anatase-type ZrO2 (I41/amd), (001) surface, 10.7 Å film by PBE => electron affinity 2.72 eV [measured: ZrO2 (phase not stated): electron affinity 2.5 eV]
monoclinic Ge₂SiN₄ (Pm), neutral vacancy on the Ge sublattice (V_Ge) (site 4 of 4), 28-atom cell by PBEsol => mean outward shift of the defect site's first shell of neighbours 0.001 Å, largest shift of a host atom 0.222 Å
tetragonal Al₃As₂Sb (I4̄m2), Sn on the Sb site (Sn_Sb), 1 in 5 by PBE => lattice constant a 4.144 Å, lattice constant c 17.93 Å, mean distance from the doped site to its 4 nearest neighbours 2.638 Å, change in volume per atom 0.170 %
orthorhombic RhCuF₈ (Imm2), (1 0 0) surface plane, 6.2 Å film by r²SCAN+rVV10 => ionization potential 9.04 eV
orthorhombic IrSnO₄ (Cmmm) by PBE (remark: without LO-TO splitting) => highest zone-center phonon frequency 727 cm⁻¹
rhombohedral ScAlN₂ (R3̄m), (112̄0) surface plane, 6.1 Å film by PBE => surface energy 2.34 J/m²
monoclinic PdNb₂S₆ (C2/m) by PBE+D3(BJ) => mean spacing of the layers 5.678 Å
rhombohedral WRu (R3̄m), (112̄0) surface plane, 8.3 Å film by WC => density of states within about 0.2 eV of the Fermi level 0.941 states/eV per atom